First-principles data

At the HSE06 level, rhombohedral barium bismuthate shows a computed widest gap near the Fermi level of 1.007 eV and a computed gap between filled and empty levels of 1.007 eV. According to SevenNet-0+D3(BJ) (machine-learned potential), Cs2Pt3S4 (Fmmm) has a bulk modulus of 20 GPa.